Simulation summary

Within DFT-LDA, tetragonal (P42/nmc) HfO2 with Ba on 3.12% of the cation sites and compensating vacancies on 1.56% of the O sites (clamped to the polar phase's (001) plane at 0% biaxial strain, in its own lowest orientation, one quasi-random Hf31BaO63 cell) (remark: the same calculation in r2SCAN+rVV10 missed its lab check; the tetragonal cell is distorted, and is tetragonal only on average) is found to have an energy relative to the polar orthorhombic Pca2_1 film of 66.1 meV per formula unit.
polar o-ZrO2 with 6.25% of the cations replaced by Ge (lattice-matched to the polar phase's (001) plane under -3% biaxial strain, own minimum-energy orientation, cation disorder from a single Zr30Ge2O64 SQS) was studied in r2SCAN meta-GGA (remark: not checked against measurements), where its energy relative to the polar orthorhombic Pca2_1 film equals -48.3 meV per formula unit.
Within GGA-PBEsol, tetragonal (P42/nmc) Hf0.5Zr0.5O2 with Gd on 6.25% of the cation sites and compensating vacancies on 1.56% of the O sites (clamped to the polar phase's (111) plane at +2% biaxial strain, in its own lowest orientation, one quasi-random Hf15Zr15Gd2O63 cell) (remark: the same calculation in r2SCAN+rVV10 missed its lab check; the tetragonal cell is distorted, and is tetragonal only on average) is found to have an energy relative to the polar orthorhombic Pca2_1 film of 5.0 meV per formula unit.
antipolar orthorhombic Pbca HfO2 (in-plane cell vectors of the polar phase's (111) plane scaled by +1% biaxial strain, own orientation of lowest energy) was studied in GGA-PBEsol (remark: not checked against measurements), where its energy relative to the polar orthorhombic Pca2_1 film equals -12.0 meV per formula unit.
t-phase ZrO2 (P42/nmc) with 6.25% Sc (cation-site basis) and 1.56% compensating O vacancies (O-site basis) (lattice-matched to the polar phase's (001) plane under +1% biaxial strain, own minimum-energy orientation, cation disorder from a single Zr30Sc2O63 SQS) was studied in HSE06 on r2SCAN+rVV10 geometries (remark: the same calculation in r2SCAN+rVV10 missed its lab check), where its energy relative to the polar orthorhombic Pca2_1 film equals 30.4 meV per formula unit.
Within HSE06 on r2SCAN+rVV10 geometries, non-polar orthorhombic (Pbcn) HfO2 with Al on 6.25% of the cation sites and compensating vacancies on 1.56% of the O sites (clamped to the polar phase's (001) plane at 0% biaxial strain, in its own lowest orientation, one quasi-random Hf30Al2O63 cell) (remark: not checked against measurements) is found to have an energy relative to the polar orthorhombic Pca2_1 film of 8.1 meV per formula unit.
Within DFT-LDA, polar orthorhombic (Pca21) HfO2 with Sr on 3.12% of the cation sites and compensating vacancies on 1.56% of the O sites (lattice-matched to the polar phase's (001) plane under +1% biaxial strain, own minimum-energy orientation, cation disorder from a single Hf31SrO63 SQS) (remark: not checked against measurements) is found to have an energy relative to the polar orthorhombic Pca2_1 film of -5.6 meV per formula unit.
cerium-doped HfO2, antipolar orthorhombic phase (Pbca), dopant concentration 6.25% of cation sites (lattice-matched to the polar phase's (111) plane under +3% biaxial strain, own minimum-energy orientation, cation disorder from a single Hf30Ce2O64 SQS) was studied in GGA-PBEsol (remark: not checked against measurements), where its energy relative to the polar orthorhombic Pca2_1 film equals -2.3 meV per formula unit.
Within r2SCAN meta-GGA, antipolar orthorhombic (Pbca) ZrO2 with Gd on 6.25% of the cation sites and compensating vacancies on 1.56% of the O sites (clamped to the polar phase's (111) plane at -1% biaxial strain, in its own lowest orientation, one quasi-random Zr30Gd2O63 cell) (remark: not checked against measurements) is found to have an energy relative to the polar orthorhombic Pca2_1 film of -3.5 meV per formula unit.
Within r2SCAN meta-GGA, Y:ZrO2 in the antipolar Pbca phase, 6.25 cation% Y, with compensating V_O on 1.56% of O sites (lattice-matched to the polar phase's (111) plane under -3% biaxial strain, own minimum-energy orientation, cation disorder from a single Zr30Y2O63 SQS) (remark: not checked against measurements) is found to have an energy relative to the polar orthorhombic Pca2_1 film of -5.9 meV per formula unit.
Within HSE06 on r2SCAN+rVV10 geometries, polar orthorhombic (Pca21) Hf0.5Zr0.5O2 with Ca on 3.12% of the cation sites and compensating vacancies on 1.56% of the O sites (clamped to the polar phase's (111) plane at +1% biaxial strain, in its own lowest orientation, one quasi-random Zr16Hf15CaO63 cell) (remark: not checked against measurements) is found to have an energy relative to the polar orthorhombic Pca2_1 film of 0.0 meV per formula unit.
Sr:ZrO2 in the antipolar Pbca phase, 3.12 cation% Sr, with compensating V_O on 1.56% of O sites (lattice-matched to the polar phase's (001) plane under -3% biaxial strain, own minimum-energy orientation, cation disorder from a single Zr31SrO63 SQS) was studied in HSE06 on r2SCAN+rVV10 geometries (remark: not checked against measurements), where its energy relative to the polar orthorhombic Pca2_1 film equals -74.1 meV per formula unit.
the P21/c monoclinic phase of HfO2 with Mg dopants at 3.12% of cation sites and charge-neutralizing O vacancies at 1.56% of sites (lattice-matched to the polar phase's (111) plane under -3% biaxial strain, own minimum-energy orientation, cation disorder from a single Hf31MgO63 SQS) was studied in r2SCAN meta-GGA (remark: not checked against measurements; the monoclinic phase is strongly distorted), where its energy relative to the polar orthorhombic Pca2_1 film equals -27.6 meV per formula unit.
Within GGA-PBEsol, t-phase Hf0.5Zr0.5O2 (P42/nmc) with 3.12% Mg (cation-site basis) and 1.56% compensating O vacancies (O-site basis) (lattice-matched to the polar phase's (111) plane under -3% biaxial strain, own minimum-energy orientation, cation disorder from a single Zr16Hf15MgO63 SQS) (remark: the same calculation in r2SCAN+rVV10 missed its lab check; the tetragonal cell is distorted, and is tetragonal only on average) is found to have an energy relative to the polar orthorhombic Pca2_1 film of -26.2 meV per formula unit.
Within r2SCAN meta-GGA, silicon-doped ZrO2, antipolar orthorhombic phase (Pbca), dopant concentration 6.25% of cation sites (lattice-matched to the polar phase's (111) plane under 0% biaxial strain, own minimum-energy orientation, cation disorder from a single Zr30Si2O64 SQS) (remark: not checked against measurements) is found to have an energy relative to the polar orthorhombic Pca2_1 film of 36.1 meV per formula unit.
polar orthorhombic (Pca21) Hf0.5Zr0.5O2 (clamped to the polar phase's (111) plane at +1% biaxial strain, in its own lowest orientation, one quasi-random Hf16Zr16O64 cell) was studied in HSE06 on r2SCAN+rVV10 geometries (remark: not checked against measurements), where its energy relative to the polar orthorhombic Pca2_1 film equals 0.0 meV per formula unit.
Within r2SCAN meta-GGA, the P21/c monoclinic phase of Hf0.5Zr0.5O2 with Sc dopants at 6.25% of cation sites and charge-neutralizing O vacancies at 1.56% of sites (lattice-matched to the polar phase's (111) plane under 0% biaxial strain, own minimum-energy orientation, cation disorder from a single Hf15Zr15Sc2O63 SQS) (remark: not checked against measurements; the monoclinic phase is strongly distorted) is found to have an energy relative to the polar orthorhombic Pca2_1 film of 25.0 meV per formula unit.
La:Hf0.5Zr0.5O2 in the antipolar Pbca phase, 6.25 cation% La, with compensating V_O on 1.56% of O sites (lattice-matched to the polar phase's (001) plane under +2% biaxial strain, own minimum-energy orientation, cation disorder from a single Hf15Zr15La2O63 SQS) was studied in r2SCAN meta-GGA (remark: not checked against measurements), where its energy relative to the polar orthorhombic Pca2_1 film equals -11.6 meV per formula unit.
Within DFT-LDA, polar orthorhombic (Pca21) Hf0.5Zr0.5O2 with Y on 6.25% of the cation sites and compensating vacancies on 1.56% of the O sites (lattice-matched to the polar phase's (111) plane under -1% biaxial strain, own minimum-energy orientation, cation disorder from a single Hf15Zr15Y2O63 SQS) (remark: not checked against measurements) is found to have an energy relative to the polar orthorhombic Pca2_1 film of -0.2 meV per formula unit.
polar o-HfO2 with 6.25% of the cations replaced by Si (lattice-matched to the polar phase's (001) plane under -3% biaxial strain, own minimum-energy orientation, cation disorder from a single Hf30Si2O64 SQS) was studied in r2SCAN meta-GGA (remark: not checked against measurements), where its energy relative to the polar orthorhombic Pca2_1 film equals -8.2 meV per formula unit.
Within HSE06 on r2SCAN+rVV10 geometries, t-phase ZrO2 (P42/nmc) with 3.12% Mg (cation-site basis) and 1.56% compensating O vacancies (O-site basis) (lattice-matched to the polar phase's (111) plane under +1% biaxial strain, own minimum-energy orientation, cation disorder from a single Zr31MgO63 SQS) (remark: the same calculation in r2SCAN+rVV10 missed its lab check) is found to have an energy relative to the polar orthorhombic Pca2_1 film of 18.5 meV per formula unit.
polar orthorhombic (Pca21) ZrO2 with Ti on 6.25% of the cation sites (clamped to the polar phase's (001) plane at +1% biaxial strain, in its own lowest orientation, one quasi-random Zr30Ti2O64 cell) was studied in GGA-PBEsol (remark: not checked against measurements), where its energy relative to the polar orthorhombic Pca2_1 film equals -3.8 meV per formula unit.
polar orthorhombic (Pca21) ZrO2 (clamped to the polar phase's (111) plane at -1% biaxial strain, in its own lowest orientation) was studied in DFT-LDA (remark: not checked against measurements), where its energy relative to the polar orthorhombic Pca2_1 film equals -0.1 meV per formula unit.
Within HSE06 on r2SCAN+rVV10 geometries, monoclinic (P21/c) ZrO2 with Ba on 3.12% of the cation sites and compensating vacancies on 1.56% of the O sites (clamped to the polar phase's (001) plane at -2% biaxial strain, in its own lowest orientation, one quasi-random Zr31BaO63 cell) (remark: not checked against measurements) is found to have an energy relative to the polar orthorhombic Pca2_1 film of -33.7 meV per formula unit.